Simulation summary

compound	symmetry	method	remark	result
rhombohedral CaGeF₆	R3̄m, No. 166	GGA-PBEsol	without LO-TO splitting	highest phonon wavenumber at q = 0 (without LO–TO splitting) 629 cm^-1
cubic CaInF₆	Fm3̄m, No. 225	HSE	-	ν (Hill average) 0.408